When the etch step (*Ge)2SiF2 + F(g) → (*Ge)SiF3 + *Ge• (F• breaking the Si-Ge back bond, from the Si side; once the site has reacted with 1 F2; Ge in place of three of the site's Si neighbours) on dimer-reconstructed Si(100)-(2×1) surface with each dimer atom capped by one F (A = 1.18 nm² per surface cell) is calculated with r²SCAN+rVV10 (remark: the path was followed in a higher electronic state), the r(Si–F) for the newly formed bond, product is 1.58 angstrom. When the etch step (*O)3SiF + HF(g) + MeOH(g) → (*O)2SiF2 + *OH + CH3OH(g) (HF breaking the Si-O back bond, with MeOH as the proton's relay) on α-cristobalite SiO2(101) surface with 4.9 single silanols/nm² (1.63 nm² slab model) is calculated with r²SCAN+rVV10, the length of the new silicon–fluorine bond in the reaction product is 1.58 angstrom and the length of the new oxygen–hydrogen bond in the reaction product is 0.97 angstrom.